formula	space group	functional	shortest Au–Ge bond length [Å]	shortest Pr–Ge bond length [Å]
PrAuGe (praseodymium gold germanide)	P6₃mc	r²SCAN	2.59	3.16